{"compound": "the reaction Co(EtCp)2* → Co(EtCp)* + (EtCp)* on Si-terminated CoSi2(111)", "method": "rev-vdW-DF2", "remark": "the saddle is mainly another motion than the bond's breaking", "Co-C bond length in the transition state (breaking bond) [Å]": 2.08, "abs(ν_imag) at the TS, rigid slab [cm⁻¹]": 112, "total net Bader charge of the adsorbed species in the TS geometry [e]": -0.17, "change in forward activation energy on including zero-point energy [eV]": -0.14}
{"compound": "surface step Co(CH3)Cl* + H* → CoCl* + CH4* on the Al/Co-terminated (110) face of CoAl", "method": "rev-vdW-DF2", "remark": "the saddle is only one stage's, and another may be higher; DFT didn't follow the whole path", "Co-C bond length in the transition state (breaking bond) [Å]": 2.01, "C-H separation at the saddle point for the nascent bond [Å]": 1.51, "abs(ν_imag) at the TS, rigid slab [cm⁻¹]": 725, "total net Bader charge of the adsorbed species in the TS geometry [e]": -0.99, "change in forward activation energy on including zero-point energy [eV]": 0.01}